Simulation summary

Formula  System  Method  Remark  Result
a-SiO$_2$ (4.1 OH/nm²)  reaction O-H* + RuO4 → O-RuO3(OH)* at a full inhibitor layer of 1,3-dimethylimidazol-2-ylidene (bound by IMe + H* → C5H9N2*; 0.7 per nm²), 1.45 nm² cell, gas at 10 Pa  transition-state theory on optB88-vdW//r2SCAN+rVV10  not checked against measurements; one patch of a glass that a learned potential made; the slab has a lower form; with estimated vibrations  log10(k/s⁻¹) from the adsorbed state at 250 °C -0.7
clean (110) facet of W  reaction MoCl5 → MoCl5* (between the inhibitors) at a full inhibitor layer of butylamine (bound by BuNH2 → C4H10N* + ½ H2; 6.1 per nm²), less one molecule per cell,, 1.48 nm² cell, gas at 10 Pa  transition-state theory on rev-vdW-DF2//r2SCAN+rVV10  not checked against measurements; from a constrained structure, not a true saddle; the adsorbed precursor is ionized, so this holds only at about one per cell; the top may be a constrained point on the way into the layer; with estimated vibrations  log10(k/s⁻¹) from the adsorbed state at 400 °C 5.0